DFT results

Mo2SSe3 (P3m1) | r²SCANh | calculated widest gap near the Fermi level 1.362 eV | calculated gap between filled and empty levels 1.362 eV
orthorhombic Si2CGe (Pmm2), V_C^{0} (site 3 of 3), calculated in a cell of 32 atoms | DFT-PBEsol | mean outward shift of the defect site's first shell of neighbours -0.215 Å | largest shift of a host atom 0.330 Å
FeSi-type RuSi (P2_13), Fe_Ru, 1/16 substitution | DFT-PBE | lattice constant a 4.720 Å | mean distance from the doped site to its 13 nearest neighbours 2.667 Å | change in volume per atom -0.974 %
TiMoSi4 (P2/c), (001) surface, 11.8 Å film | PET-OMat-S (machine-learned potential) | surface energy 1.9 J/m²
trigonal In2NP(11-20) slab (P3m1), slab thickness = 9.7 Å | DFT (LDA) (remark: doubtful: it includes the strain energy of another functional's geometry) | surface energy 0.5 J/m²
tetragonal ordered Zr0.5Ti0.5O2 (I-4m2), V_Zr^{0}, biaxial ε∥ = -1% on (001), 30 atoms/cell | DFT-PBEsol | mean outward shift of the defect site's first shell of neighbours 0.162 Å | largest shift of a host atom 0.524 Å
rhombohedral MnMg4O5 (R-3m), V_O^{0} (site 3 of 3), supercell size: 40 atoms, reference: pure elements | DFT (LDA) (remark: doubtful: it includes the strain energy of another functional's geometry) | formation energy 7.4 eV
orthorhombic Al2GaP2As (Imm2), As_P^{0}, supercell size: 30 atoms, reference: pure elements | DFT-PBEsol | formation energy 0.3 eV
monoclinic Ta2ScLaO8 (Cm), V_O^{0} (site 4 of 8), supercell size: 24 atoms, reference: pure elements | vdW-DF (remark: doubtful: it includes the strain energy of another functional's geometry) | formation energy 6.5 eV
trigonal Zn5MgO6(10-10) slab (P31m), slab thickness = 4.9 Å | DFT-PBE | mean distance to the nearest neighbour 1.916 Å | distance between the film's outermost nuclei 3.300 Å | shortest distance between two atoms 1.880 Å
AgPdAl2 (Fm-3m), (110) surface, 8.9 Å film | DFT-PBE | surface energy 0.8 J/m²
trigonal Zn2MgO3(11-20) slab (P3m1), slab thickness = 6.5 Å | rigid-ion Morse (force field) | surface energy 1.3 J/m²